DFT results

near-interface V_O, amorphous Al2O3 on 1L WSe2 (at a depth of 4.8 Å in amorphous Al2O3 from interface 1, 3-fold coordinated by Al) was studied in r²SCAN+rVV10 (remark: one site in one model; includes a wider rearrangement of the stack; a lower structure may be missing; the same calculation in HSE06 missed its lab check), where its CTL (+2/0) referenced to the VBM of single-layer WSe2 equals 0.88 eV.